First-principles data

diffusion of Si atoms along the Σ5 (210) symmetric tilt grain boundary ([001] tilt axis) in bcc Mo / DFT (PBEsol) (remark: the same calculation in r2SCAN missed its lab check; may depend on the cell's width) / activation energy including any defect formation (along [1-20]) 3.81 eV / activation energy in the easiest direction minus the bulk's -1.28 eV / activation energy in the easiest direction minus the bulk's, plus the segregation energy -2.55 eV
Al diffusion along the coincidence interface of Cu(111) with Al-terminated wurtzite AlN(0001), matched at 13:9 surface cells, rotated by 13.9°, AlN strained by -2.2% and -2.2% / RPBE (remark: the same calculation in r2SCAN missed its lab check; an idealized interface) / activation energy including any defect formation (along [-101]) 1.62 eV / activation energy including any defect formation (along [1-21]) 1.62 eV / activation energy in the easiest direction minus the bulk's -0.02 eV / activation energy in the easiest direction minus the bulk's, plus the segregation energy -0.02 eV